Computed values

* HfZrO4 in Pc, Sc on Hf's site next to Ti on Hf's site, polar orthorhombic phase, Hf and Zr in alternate (001) planes, charge 0, spin 1/2, about C1 symmetry, nucleus: Zr with 7 O at 2.03 to 2.26 Å, 3.16 Å from the atom with the most spin: PBEsol on HSE06 geometries (remark: hardly checked against measurements for such a metal; a lower, rearranged state exists; the isotropic part is numerically unsure by about 3 MHz; the isotropic part lacks core polarization) a_iso(⁹¹Zr) 1.39 MHz
* baddeleyite (ZrO₂), Al_Zr–Fᵢ center, charge -1, spin 1/2, about C1 symmetry, nucleus: Zr with 8 O at 2.05 to 2.36 Å, 2.23 Å from the atom with the most spin: hybrid DFT (HSE06) (remark: this charge is never the stable one; the isotropic part is numerically unsure by about 3 MHz; the isotropic part lacks core polarization) a_iso(⁹¹Zr) 13.5 MHz